Calculated properties

[r2SCAN] amorphous In-Zn oxide (In:Zn = 2:1), O atom (bonded to 5 In; to 4 In without the defect; 3.37 Å from the defect) at interstitial H (charge +1; as a hydroxyl; nearest metals In at 2.6 Å, In at 2.7 Å, In at 3.0 Å, In at 3.1 Å and In at 3.1 Å) (remark: such values missed their lab check; a learned potential made the glass; includes a lasting rearrangement of the glass): quadrupole coupling C_Q of ¹⁷O = 1.12 MHz, field-gradient asymmetry η = 0.72
[r2SCAN] wurtzite GaN, Ga-site Li, charge -2, C3v symmetry, local vibrational mode: the 4th highest of 7, in a phonon gap (remark: its lab check passed, but had no case like this): harmonic wavenumber = 503 cm-1